Formula  Space group  System  Functional  Remark  Result
B₄MoY  No. 55  temperature: 300, mass of: B, mass: 1.0  Boltzmann equation in r2SCAN, with B's mass set to 1  -  r2SCAN Boltzmann-transport lattice thermal conductivity κ_lat at room temperature, averaged over x, y and z, with the mass of one element artificially changed 140.17 W/(m·K); maximum directional κL at room temperature from the r2SCAN phonon Boltzmann transport equation with one element's mass modified 152.87 W/(m·K); minimum over directions of the lattice thermal conductivity κl at room temperature from r2SCAN Boltzmann transport with mass substitution on one element 124.01 W/(m·K); r2SCAN-BTE phonon thermal conductivity anisotropy factor (highest/lowest direction) at room temperature after changing the atomic mass of one element 1.23; isotopically pure average lattice thermal conductivity at room temperature (r2SCAN, BTE, one element's mass changed) 216.43 W/(m·K); mean phonon Γ/ω at room temperature (r2SCAN BTE, atomic mass of one species altered) 0.05 %
sodium zinc antimonide (NaZnSb)  No. 129  (103) surface  DFT (r2SCAN)  -  surface energy per unit area 0.4 J m⁻²
InSb₃Se₆  No. 160  -  strained cells' levels (r2SCAN, without spin-orbit coupling)  -  CBM deformation potential E_def 3.5 eV
MnO₁₂Sr₄Ti₃  No. 229  -  Meep, on r2SCAN+U with the gap of HSE06  -  248 nm extinction ratio as a wire-grid polarizer 25.4 dB; optical transmission through the wire-grid polarizer (WGP) at 248 nm 48 %
corundum-type Mg₄Nb₂O₉  -  -  hybrid DFT (HSE06)  -  calculated Eg (direct) 5.28 eV
K₂O₂Zn  No. 72  -  HSE06, on the structure from r2SCAN, of the electrons alone, at long wavelengths  -  HSE06 birefringence 0.099; refractive index from the HSE06 hybrid functional 1.705
HfPt₄Zn₃  No. 51  -  r2SCAN, harmonic  -  highest phonon frequency calculated with r2SCAN 217 1/cm; DFT (r2SCAN) frequency of the lowest-lying period-doubling lattice mode (imaginary taken as negative) 24 1/cm; upper-to-lower edge frequency ratio of the lowest phonon band gap (r2SCAN, 1 if no gap) 1; r2SCAN rms vibrational amplitude of Zn per Cartesian direction at 0 K 0.0436 angstrom; centroid of the Zn-projected phonon DOS calculated with r2SCAN 151 1/cm; average force constant of the Zn atoms from the r2SCAN meta-GGA 94 N/m
Al₅O₁₂Sc₃  No. 148  -  DFT (r2SCAN)  without LO-TO splitting  maximum zone-center phonon frequency (no LO-TO splitting) 764 1/cm